We ran MACE-MPA-0+D3(BJ) (machine-learned potential) on FeMgSrH6 (F-43m, #216) and found that its volume is 8.9 Å³ per atom.